Relaxed structures from a DFT study of interstitial Ga near the interface of amorphous SiO2 on amorphous InGaZnO4 (model 2)

They can include metastable forms and reference structures, such as a clean host or a free molecule. Learned potentials proposed many of the starting structures, and made any amorphous part.

A periodic cell (Ga41In40O300Si70Zn40, charge +3), relaxed in HSE06:
491
Lattice="11 11 0 -11 11 0 0 0 26.7144" pbc="T T T"
In -2.651 5.652 0.008
O 1.35 6.996 0.009
In 0.037 9.099 -0.001
O -7.403 9.084 0.124
O 3.545 9.083 0.132
Zn -2.011 12.13 0.137
O -4.042 12.36 0.111
In 0.022 20.05 0.075
Zn 8.989 12.128 0.198
O 6.955 12.402 0.15
O -3.767 3.897 0.549
O -3.771 14.868 0.486
Zn -0.292 3.429 0.562
Zn -0.314 14.5 0.571
O -4.223 6.866 0.688
O 6.734 6.856 0.732
Zn -5.148 11.023 0.844
O -4.13 9.419 0.867
O 6.851 9.428 0.915
O -1.236 10.552 0.922
Zn 5.891 11.077 0.929
O 9.765 10.566 0.989
Ga -8.42 10.547 1.08
Ga 2.572 10.549 1.092
O -1.082 7.826 1.243
Zn 2.736 18.599 1.209
Zn 2.757 7.64 1.265
O -1.156 18.892 1.399
O -1.49 2.398 1.745
Zn 2.371 2.634 1.664
Zn 0.054 6.306 1.655
O 4.003 6.291 1.736
O -1.515 13.36 1.7
Zn 2.336 13.654 1.663
O 4.051 17.29 1.693
O 1.487 9.199 1.807
O 4.247 11.028 1.8
O -6.742 11.051 1.803
O 1.507 20.204 1.801
O 0.972 4.162 1.937
O -1.844 5.366 2.017
O 0.95 15.124 1.966
O -1.949 16.344 2.01
O -9.337 11.91 2.098
O 1.657 11.908 2.111
In -2.375 9.159 2.156
Zn -0.187 17.484 2.216
In 8.554 9.269 2.272
Zn -0.365 11.794 2.292
Zn -0.424 0.776 2.404
In -5.169 6.682 2.546
In -3.064 14.479 2.524
In -3.035 3.493 2.614
In 5.778 6.68 2.59
O 1.56 17.847 2.917
O 1.44 6.808 2.967
O -7.518 14.379 2.996
O 3.434 14.354 3.036
In 2.891 5.327 3.24
In 2.96 16.336 3.203
O -3.458 7.712 3.378
O -4.34 13.076 3.389
O 6.646 13.097 3.402
O 7.497 7.678 3.453
Ga -6.421 10.309 3.492
Ga 4.577 10.259 3.472
O -1.935 10.78 3.461
O 8.95 10.86 3.544
O -4.115 5.162 3.625
Ga 1.58 8.567 3.628
O -4.192 16.101 3.643
Ga 1.654 19.61 3.612
Ga -2.306 6.095 3.736
O -7.45 8.809 3.722
O 3.51 8.771 3.723
Ga -2.469 17.048 3.732
In 0.171 3.665 3.791
O -4.615 10.235 3.763
O 6.377 10.236 3.764
In 0.168 14.711 3.819
Zn -6.177 13.438 3.987
Zn 4.833 13.439 3.992
Ga -3.465 11.639 4.099
Zn -9.054 11.816 4.144
O 0.232 1.694 4.202
Zn 1.996 11.886 4.155
O 0.235 12.722 4.21
O -1.805 14.975 4.319
O -1.72 4.159 4.378
O 4.482 6.289 4.432
Ga 7.386 11.724 4.422
O 4.523 17.34 4.409
O -0.864 17.614 4.377
O 3.904 11.637 4.489
O -7.117 11.684 4.51
O 0.931 10.049 4.621
O 0.947 21.045 4.592
O -1.055 6.961 4.708
Zn -4.175 8.642 5.042
Zn -0.76 11.211 5.022
O 1.604 4.67 5.095
Zn 6.904 8.738 5.104
Zn 10.129 11.191 5.116
O 1.592 15.727 5.098
Ga -5.141 5.224 5.282
Ga -5.221 16.173 5.316
Ga 3.728 7.753 5.445
Ga -7.272 7.775 5.453
O 4.675 14.763 5.533
O 1.791 18.821 5.519
O 1.797 7.824 5.557
O -2.458 12.217 5.65
O 8.665 12.418 5.631
O -6.38 14.666 5.615
O 5.047 9.04 5.96
O -5.995 9.094 5.966
O 8.309 9.598 6.113
Ga 2.917 14.793 6.092
In 0.282 17.384 6.103
Ga 2.806 3.651 6.165
In 0.248 6.371 6.151
O 6.655 6.708 6.155
O -4.346 6.805 6.155
O -2.919 9.587 6.202
O 6.223 12.02 6.232
O 2.543 12.968 6.165
In -2.012 14.262 6.279
In -1.927 3.319 6.387
O -3.877 4.297 6.398
Ga 1.146 9.503 6.442
O -8.564 12.829 6.384
O -3.923 15.206 6.404
Ga 1.075 20.512 6.444
In 4.397 11.094 6.507
O -4.948 11.989 6.54
In -6.866 11.166 6.573
O 0.002 0.021 6.894
O 0.091 11.164 6.88
O 3.942 6.752 7.038
Ga -3.383 11.236 7.034
O 3.938 17.757 7.044
O -1.423 16.243 7.058
O -1.439 5.354 7.218
Ga -3.238 5.875 7.332
O -8.351 9.877 7.31
O 2.691 10.032 7.264
Zn 7.918 11.428 7.276
Ga 1.202 12.617 7.29
Zn -4.953 13.805 7.285
Zn 6.231 13.755 7.261
Ga -3.229 16.786 7.328
Ga 0.882 1.526 7.427
O -0.074 3.085 7.365
O -0.195 13.866 7.428
O -0.136 19.346 7.426
Zn -5.462 7.827 7.492
Zn 5.573 7.754 7.486
O -0.113 8.456 7.46
Ga -1.935 8.871 7.581
Ga -1.961 19.851 7.582
O 2.866 4.174 7.912
O 2.835 15.187 7.872
O -2.833 13.222 8.121
O 8.087 13.315 8.125
O 1.05 6.152 8.188
Zn -1.127 12.085 8.153
O 1.03 17.098 8.159
O -2.743 18.363 8.32
Ga 2.956 6.018 8.373
O -2.796 7.512 8.404
Ga 2.949 17.028 8.384
O -2.362 10.481 8.513
O 4.458 11.654 8.585
Zn -0.106 15.532 8.573
Zn -0.063 4.555 8.664
O -6.714 11.661 8.672
O 8.362 10.121 8.787
Zn -7.742 13.538 8.912
Zn 3.413 13.617 8.882
O 5.438 8.773 9.033
O 1.707 12.537 9.047
O 5.436 14.13 8.987
O -3.842 5.36 9.058
O -5.587 8.83 9.062
O -9.412 12.483 9.121
O -5.54 14.089 9.065
O -3.794 16.226 9.068
In -7.512 9.728 9.224
In 3.578 9.748 9.162
Ga 0.617 18.831 9.228
Ga 0.632 7.873 9.257
O 2.535 7.819 9.553
O 2.522 18.738 9.567
Ga -2.41 2.712 9.827
O 4.171 5.835 9.807
Ga -2.309 6.213 9.839
O 4.158 16.806 9.829
Ga -2.313 17.204 9.838
Ga -2.491 13.779 9.881
Ga -5.368 15.701 9.941
Ga 5.654 15.707 9.924
Zn 9.788 10.581 10.046
O 0.457 20.577 10.043
O 0.404 9.628 10.076
O -1.031 12.515 10.086
O -1.512 15.384 10.134
O -1.077 1.512 10.219
O -1.546 4.408 10.164
O -0.7 18.073 10.245
O -0.716 7.129 10.254
In 6.998 8.989 10.331
Zn -1.296 10.504 10.311
In -5.764 12.383 10.432
In 5.321 12.383 10.399
Ga 0.738 13.001 10.52
Ga 0.646 1.995 10.579
In -4.268 8.781 10.6
O 3.728 13.658 10.847
O 1.005 3.802 10.898
O -7.317 13.699 10.855
O 1.054 14.791 10.89
O -7.6 10.527 11.121
O 3.449 10.567 11.05
O -3.659 13.144 11.148
O 7.332 13.153 11.097
Ga 3.667 7.098 11.163
Ga 3.626 18.059 11.185
O -3.168 18.152 11.172
O -3.166 7.049 11.261
O -5.014 10.666 11.317
O 6.069 10.658 11.308
O -2.484 9.659 11.545
O 8.688 9.742 11.542
Ga 2.694 3.912 11.712
In 1.549 10.095 11.744
Ga 2.755 14.887 11.702
In -9.519 10.097 11.767
O 5.907 15.739 11.752
O -5.067 15.775 11.752
O -5.747 7.873 11.937
O 5.266 7.895 11.875
Zn -0.405 15.661 11.946
Zn -0.466 4.651 11.956
O 0.898 1.098 12.15
O 0.851 12.085 12.081
O 2.982 5.68 12.257
In -1.396 7.913 12.308
O 2.666 8.262 12.301
O 2.982 16.649 12.281
In -1.388 18.949 12.265
O 2.648 19.226 12.321
In 7.598 11.393 12.473
In -3.588 11.354 12.585
Zn -4.081 14.421 12.71
Zn 6.892 14.364 12.68
O -0.247 6.296 12.849
In 4.356 9.658 12.757
O -0.267 17.311 12.842
In -4.348 17.446 12.785
In -4.319 6.328 12.876
In -6.755 9.643 12.869
Zn 1.443 7.021 13.203
Zn 1.409 18.026 13.24
O 0.241 9.072 13.276
O 0.262 20.065 13.31
O 2.567 3.424 13.475
O 6.181 12.81 13.501
O -4.891 12.906 13.529
O 2.606 14.378 13.456
O -2.9 15.734 13.548
O -0.702 3.446 13.637
O -2.964 4.692 13.592
O -0.652 14.435 13.612
O -8.59 10.448 13.841
O 2.373 10.506 13.78
O -2.09 11.587 13.84
O -2.879 18.59 13.825
In 0.917 2.116 13.931
O -2.873 7.554 13.879
O 8.96 11.698 13.872
In 0.958 13.072 13.897
O -5.391 10.535 14.136
O 5.566 10.463 14.178
In 3.453 5.075 14.301
In 3.423 16.048 14.318
O -5.764 6.203 14.439
O 5.261 6.215 14.415
Si 1.081 9.849 14.47
Si 1.09 20.834 14.514
Si -1.854 4.065 14.629
Si -1.815 15.074 14.584
Si -5.44 12.032 14.789
Si 5.598 11.967 14.769
O -10.857 11.058 15.018
O 0.114 11.056 14.994
O 2.159 6.499 15.086
O 2.134 17.478 15.101
Si -1.521 10.924 15.165
Si 9.501 10.961 15.167
O 4.155 12.533 15.237
O 8.957 9.468 15.337
O -6.909 12.505 15.256
Si -2.877 8.07 15.416
O -2.018 9.42 15.403
O -2.688 13.978 15.403
Si -2.854 19.09 15.365
O -2.704 2.994 15.493
O -7.023 8.23 15.589
O 4.011 8.233 15.603
Si -5.746 7.236 15.726
Si 5.278 7.231 15.718
O 1.409 8.899 15.719
O 1.642 13.439 15.735
O 1.603 2.468 15.767
O -1.16 5.007 15.765
O 6.587 8.127 15.819
O -4.456 8.166 15.798
O -1.134 15.974 15.765
O 1.379 19.873 15.766
Si 2.507 7.772 16.049
O 6.588 12.098 16.051
O -4.445 12.171 16.062
Si 2.483 18.747 16.067
O 3.855 3.968 16.168
Si -7.875 13.408 16.171
Si 3.162 13.395 16.153
O 3.859 14.978 16.179
O -1.871 11.739 16.498
O 9.167 11.744 16.524
Si -3.035 12.846 16.494
Si 7.96 12.806 16.53
O -2.132 18.199 16.472
O -2.259 7.152 16.563
O -5.957 6.232 16.97
O 5.051 6.211 16.95
Si -1.604 5.795 17.116
Si -1.598 16.814 17.078
Si 4.637 4.732 17.435
Si 4.656 15.738 17.441
O 2.534 7.536 17.625
O 2.543 18.492 17.636
O -7.841 12.94 17.696
O 3.184 12.937 17.682
O -5.081 14.887 17.826
O 5.96 14.911 17.789
O -2.769 16.061 17.891
O -2.679 4.968 17.981
O 7.92 13.341 18.044
O -3.027 13.424 17.992
O -0.423 6.195 18.139
O -0.451 17.166 18.157
O 0.75 0.775 18.432
O 0.77 11.787 18.413
Si -3.604 3.777 18.53
Si -3.608 14.831 18.499
O 3.638 4.815 18.667
O 3.688 15.794 18.698
Si -8.983 12.758 18.818
Si 2.037 12.769 18.801
Si 2.581 7.925 19.195
O -1.105 9.783 19.235
Si 2.574 18.901 19.203
O 1.405 3.176 19.28
O 1.422 14.187 19.262
O -1.131 20.77 19.269
O -8.018 9.441 19.438
O 3.001 9.458 19.454
Si 10.859 11.039 19.582
Si -0.123 11.055 19.562
Si -0.134 6.555 19.701
Si -0.15 17.538 19.713
O 1.142 7.53 19.782
O 1.132 18.508 19.779
O 3.658 7.044 19.991
O -8.107 12.061 19.99
O 2.91 12.081 19.979
O 3.656 18.035 20.007
O -3.705 3.807 20.127
O -3.651 14.863 20.1
Si 3.792 5.457 20.155
Si 3.804 16.449 20.184
O -1.06 12.136 20.344
O -1.068 1.124 20.371
O -1.303 7.433 20.41
O -1.307 18.421 20.438
O 0.122 5.151 20.485
Si -8.439 10.576 20.523
Si 2.575 10.603 20.525
O 0.114 16.134 20.494
Si -1.692 8.995 20.57
O -10.034 10.487 20.64
O 0.978 10.514 20.631
Si -1.702 19.982 20.611
Si 1.256 4.003 20.661
Si 1.258 14.995 20.654
O -5.753 16.243 20.741
O 5.243 16.25 20.813
O -3.282 9.057 20.924
O 2.643 4.76 21.037
O 7.711 9.04 20.98
O 2.638 15.755 21.044
Si -4.5 15.457 21.341
Si 6.485 15.42 21.381
O 0.978 2.894 21.802
O -1.168 9.976 21.81
O 9.827 9.969 21.847
Si -1.592 11.587 21.779
Si 9.403 11.579 21.809
O 0.986 13.873 21.783
O -3.211 11.534 21.888
O 7.786 11.524 21.932
O -7.784 10.416 21.96
O 3.217 10.471 21.971
O -3.591 5.427 22.202
Si -3.725 10.002 22.194
Si 7.266 9.995 22.241
O -5.093 14.257 22.238
O -3.616 16.492 22.172
O -5.311 9.848 22.299
O 5.676 9.864 22.33
O 5.885 14.222 22.273
O -0.947 12.504 22.938
O -0.954 1.515 22.954
Si -6.566 10.581 22.978
Si 4.419 10.59 23.011
Si 0.465 2.263 23.181
Si 0.465 13.266 23.17
O -2.152 7.38 23.322
O -6.112 12.088 23.308
O -1.331 4.982 23.405
O 4.876 12.08 23.417
O -1.369 15.978 23.379
O -2.147 18.387 23.366
Si -2.703 5.858 23.468
Si -2.728 16.871 23.457
Si -5.672 13.603 23.567
Si 5.315 13.607 23.625
O -3.114 9.709 23.68
O 7.856 9.696 23.735
O -9.608 12.204 24.007
O 1.399 12.227 24.016
O -7.026 14.325 24.152
O 3.965 14.356 24.181
O 0.47 14.476 24.23
O 0.491 3.462 24.257
O 0.981 5.99 24.344
Si -2.081 8.639 24.33
O 0.946 17.006 24.3
O -7.049 9.915 24.359
O 3.904 9.868 24.352
Si -2.102 19.636 24.388
Si -0.19 4.883 24.506
Si -0.219 15.895 24.479
O -4.534 13.758 24.723
O -0.637 9.133 24.787
O 6.454 13.798 24.774
O -3.495 16.598 24.824
O 3.223 18.362 24.808
O -3.444 5.605 24.851
O 3.222 7.327 24.887
O -0.681 20.155 24.868
Si -6.959 8.658 25.349
O -5.383 8.287 25.431
Si 4.031 8.648 25.375
Si 2.071 17.382 25.396
Si 2.106 6.306 25.455
O 5.608 8.311 25.482
Si 1.212 1.238 25.626
Si 1.22 12.284 25.632
O -2.78 8.151 25.742
Si -7.512 14.46 25.676
Si 3.476 14.534 25.7
O -2.8 19.103 25.796
O 2.826 4.904 25.927
O 2.787 15.973 25.912
O -0.798 15.91 26.019
O -0.749 4.905 26.058
O -0.211 1.782 26.169
O -9.441 10.791 26.245
O -0.203 12.816 26.179
O -8.621 13.341 26.228
O 2.377 13.388 26.245
O 1.555 10.827 26.254
Si -4.642 13.816 26.335
Si 6.349 13.863 26.387
Si -4.2 8.206 26.488
Si 6.783 8.208 26.55
O -6.239 14.085 26.647
O 1.339 18.145 26.618
O 4.75 14.167 26.681
In -2.682 16.669 26.688
